Calculated properties

| crystal | space group | functional | E_mix (ref. Ag2PbS3 and Ag2SiS3, both Cmc21) [meV atom⁻¹] |
|---|---|---|---|
| monoclinic Ag4PbSiS6 | Cm, no. 8 | AM05 | 3.514 |